Computed values

MgScTa₂N₄(101̄2) in P3̄m1
functional: r²SCAN
surface energy: 2.26 J/m2

La₇Rh₆(213̄0) in P6₃/m
functional: r²SCAN
surface energy: 0.99 J/m2